First-principles data

Compound  Case  Theory  Result
first intermediate in the aqueous cleavage of the Si-O bond of Si(OH)F2-OSi(OH)3 (a cluster model of SiO2) by HF with HCl  3 further explicit waters, etchant at 1 mol/L, its parts already together, associative path; at this point: adduct  ωB97M-V/SMD//B3LYP-D4  Si(central)–O(leaving) Wiberg index 0.66; intrinsic atomic orbital partial charge on the central silicon atom 2.02 e; IAO charge q(O) of the leaving atom -1.02 e
intermediate in the aqueous cleavage of the Si-O bond of Si(OSiH3)(CH3)2-OSiH3 (a cluster model of a low-k organosilicate) by HF2⁻ with NH4⁺  3 further explicit waters, etchant at 1 mol/L, its parts already together, associative path; at this point: adduct  ωB97M-V/SMD//B3LYP-D4  Si(central)–O(leaving) Wiberg index 0.42; intrinsic atomic orbital partial charge on the central silicon atom 1.67 e; IAO charge q(O) of the leaving atom -0.95 e; WBI of the newly formed Si–F bond 0.40
the fourth transition state in the aqueous cleavage of the Si-O bond of SiF3-OSi(OH)3 (a cluster model of SiO2) by H3PO4  6 further explicit waters, etchant at 1 mol/L, associative path; at this point: Si-O breaks and H transfer  ωB97M-V/SMD//B3LYP-D4  Si(central)–O(leaving) Wiberg index 0.07; intrinsic atomic orbital partial charge on the central silicon atom 2.00 e; IAO charge q(O) of the leaving atom -0.91 e
first transition state in the aqueous cleavage of the Si-O bond of SiH3-OH by OH⁻  3 further explicit waters, etchant at 1 mol/L, associative path; at this point: Si-O forms  ωB97M-V/SMD//B3LYP-D4  Si(central)–O(leaving) Wiberg index 0.73; intrinsic atomic orbital partial charge on the central silicon atom 1.02 e; IAO charge q(O) of the leaving atom -0.93 e; forming-bond Si–O Wiberg index 0.16
the third transition state in the aqueous cleavage of the Si-O bond of SiF3-OSi(OH)3 (a cluster model of SiO2) by H3PO4  2 further explicit waters, etchant at 1 mol/L, associative path; at this point: 2 H transfers  ωB97M-V/SMD//B3LYP-D4  Si(central)–O(leaving) Wiberg index 0.44; intrinsic atomic orbital partial charge on the central silicon atom 1.94 e; IAO charge q(O) of the leaving atom -0.94 e
the first transition state in the aqueous cleavage of the Si-O bond of Si(OH)2F-OSi(OH)3 (a cluster model of SiO2) by F⁻  4 further explicit waters, etchant at 1 mol/L, associative path; at this point: Si-F forms  ωB97M-V/SMD//B3LYP-D4  Si(central)–O(leaving) Wiberg index 0.71; intrinsic atomic orbital partial charge on the central silicon atom 1.98 e; IAO charge q(O) of the leaving atom -1.02 e; forming-bond Si–F Wiberg index 0.18
fourth intermediate in the aqueous cleavage of the Si-O bond of SiF3-OSiH3 (a cluster model of SiO2) by F⁻  6 further explicit waters, etchant at 1 mol/L, associative path; at this point: adduct  ωB97M-V/SMD//B3LYP-D4  Si(central)–O(leaving) Wiberg index 0.37; intrinsic atomic orbital partial charge on the central silicon atom 1.97 e; IAO charge q(O) of the leaving atom -0.85 e
fourth transition state in the aqueous cleavage of the Si-O bond of Si-OH at a corner of the cage Si4O6, whose other corners bear H (a cluster model of SiO2) by water (helped by H3PO4)  3 further explicit waters, etchant at 1 mol/L, associative path; at this point: Si-O breaks  ωB97M-V/SMD//B3LYP-D4  Si(central)–O(leaving) Wiberg index 0.15; intrinsic atomic orbital partial charge on the central silicon atom 1.90 e; IAO charge q(O) of the leaving atom -0.75 e
first transition state in the aqueous cleavage of the Si-O bond of Si(CH3)2(OH)-OSiH3 (a cluster model of a low-k organosilicate) by F⁻ with NH4⁺  3 further explicit waters, etchant at 1 mol/L, its parts already together, associative path; at this point: Si-F forms  ωB97M-V/SMD//B3LYP-D4  Si(central)–O(leaving) Wiberg index 0.59; intrinsic atomic orbital partial charge on the central silicon atom 1.68 e; IAO charge q(O) of the leaving atom -1.01 e; forming-bond Si–F Wiberg index 0.20
third intermediate in the aqueous cleavage of the Si-O bond of Si(OH)2F-OSi(OH)3 (a cluster model of SiO2) by acid hydrolysis with H3O⁺  1 further explicit water, etchant at 1 mol/L, associative path; at this point: adduct  ωB97M-V/SMD//B3LYP-D4  Si(central)–O(leaving) Wiberg index 0.31; intrinsic atomic orbital partial charge on the central silicon atom 1.96 e; IAO charge q(O) of the leaving atom -0.83 e
the second transition state in the aqueous cleavage of the Si-O bond of Si(OH)2F-OSi(OH)3 (a cluster model of SiO2) by HF2⁻  2 further explicit waters, etchant at 1 mol/L, associative path; at this point: Si-O breaks and H transfer  ωB97M-V/SMD//B3LYP-D4  Si(central)–O(leaving) Wiberg index 0.37; intrinsic atomic orbital partial charge on the central silicon atom 1.97 e; IAO charge q(O) of the leaving atom -0.91 e
the second transition state in the aqueous cleavage of the Si-O bond of Si(CH2SiH3)(OH)2-OSiH3 (a cluster model of a low-k film or a silane's monolayer) by HF2⁻  3 further explicit waters, etchant at 1 mol/L, associative path; at this point: Si-O breaks and H transfer  ωB97M-V/SMD//B3LYP-D4  Si(central)–O(leaving) Wiberg index 0.18; intrinsic atomic orbital partial charge on the central silicon atom 1.85 e; IAO charge q(O) of the leaving atom -0.90 e
third transition state in the aqueous cleavage of the Si-O bond of Si(NH2)2(OH)-OSiH3 (a cluster model of silicon oxynitride) by HF with H3PO4  3 further explicit waters, etchant at 1 mol/L, its parts already together, associative path; at this point: Si-O forms  ωB97M-V/SMD//B3LYP-D4  Si(central)–O(leaving) Wiberg index 0.68; intrinsic atomic orbital partial charge on the central silicon atom 1.87 e; IAO charge q(O) of the leaving atom -1.03 e; forming-bond Si–O Wiberg index 0.09
first transition state in the aqueous cleavage of the Si-O bond of Si(OH)2F-OH by water  3 further explicit waters, in pure water, associative path; at this point: Si-O forms  ωB97M-V/SMD//B3LYP-D4  Si(central)–O(leaving) Wiberg index 0.74; intrinsic atomic orbital partial charge on the central silicon atom 1.95 e; IAO charge q(O) of the leaving atom -0.92 e; forming-bond Si–O Wiberg index 0.20
the second intermediate in the aqueous cleavage of the Si-O bond of Si(OH)3-OSi(NH2)3 (a cluster model of silicon oxynitride) by water  3 further explicit waters, in pure water, associative path; at this point: adduct  ωB97M-V/SMD//B3LYP-D4  Si(central)–O(leaving) Wiberg index 0.48; intrinsic atomic orbital partial charge on the central silicon atom 1.86 e; IAO charge q(O) of the leaving atom -1.00 e
the intermediate in the aqueous cleavage of the Si-O bond of Si(OH)3-OPO(OH)2 (a cluster model of phosphosilicate glass) by HF with HCl  3 further explicit waters, etchant at 1 mol/L, its parts already together, associative path; at this point: adduct  ωB97M-V/SMD//B3LYP-D4  Si(central)–O(leaving) Wiberg index 0.46; intrinsic atomic orbital partial charge on the central silicon atom 1.94 e; IAO charge q(O) of the leaving atom -0.97 e; WBI of the newly formed Si–F bond 0.52